Simulation summary

Crystal  Symmetry  Theory  Remark  Total energy with respect to the F-43m structure [meV per atom]
NaLiO  P6₃/mmc, no. 194  GGA-PBE  -  -78.33
InBi  P6₃/mmc, no. 194  PET-OMat-S (machine-learned potential)  -  44.00
ordered In₀.₅Al₀.₅Sb  P-4m2, no. 115  RPBE+D3  doubtful: it includes the strain energy of another functional's geometry  -5.87